{"formula": "HfTiGe", "sg": "I4/mmm", "case": "(001) surface, 7.4 Å film", "xc": "r2SCAN+SOC", "surface formation energy [J/m^2]": 1.89}
{"formula": "ScAg3Zn2", "sg": "P63/mmc", "case": "(10-10) surface, 11.6 Å film", "xc": "HSE06", "remark": "doubtful: it includes the strain energy of another functional's geometry", "surface formation energy [J/m^2]": 1.10}
{"formula": "TiNi8", "sg": "I4/mmm", "case": "(100) surface, 7.4 Å film", "xc": "r2SCAN", "surface formation energy [J/m^2]": 2.64}
{"formula": "LaRhAsF(101) surface", "sg": "No. 129", "case": "d_slab = 7.3 Å", "xc": "r2SCAN", "surface formation energy [J/m^2]": 1.10}
{"formula": "La3PSe2(010) surface", "sg": "No. 12", "case": "d_slab = 19.1 Å", "xc": "HSE12s", "remark": "doubtful: it includes the strain energy of another functional's geometry", "surface formation energy [J/m^2]": 1.25}
{"formula": "BaGa2Si2(100) surface", "sg": "No. 63", "case": "d_slab = 8.5 Å", "xc": "HSE06", "remark": "doubtful: it includes the strain energy of another functional's geometry", "surface formation energy [J/m^2]": 0.75}
{"formula": "Si7C(100) surface", "sg": "No. 121", "case": "d_slab = 12.9 Å", "xc": "PBEsol", "surface formation energy [J/m^2]": 1.71}
{"formula": "MgAg3(0001) surface", "sg": "No. 194", "case": "d_slab = 7.1 Å", "xc": "BEEF-vdW", "remark": "doubtful: it includes the strain energy of another functional's geometry", "surface formation energy [J/m^2]": 0.75}
{"formula": "TaRu(110) surface", "sg": "No. 65", "case": "d_slab = 9.0 Å", "xc": "LDA", "remark": "doubtful: it includes the strain energy of another functional's geometry", "surface formation energy [J/m^2]": 2.48}
{"formula": "NbRh2Al3", "sg": "P4/mmm", "case": "(110) surface, 6.2 Å film", "xc": "MS-PBEl", "remark": "doubtful: it includes the strain energy of another functional's geometry", "surface formation energy [J/m^2]": 2.11}
{"formula": "FePt2Au(11-20) surface", "sg": "No. 166", "case": "d_slab = 4.1 Å", "xc": "EAM (force field)", "surface formation energy [J/m^2]": 2.19}
{"formula": "Nb5Al", "sg": "Cmmm", "case": "(010) surface, 13.6 Å film", "xc": "rev-vdW-DF2", "remark": "doubtful: it includes the strain energy of another functional's geometry", "surface formation energy [J/m^2]": 2.65}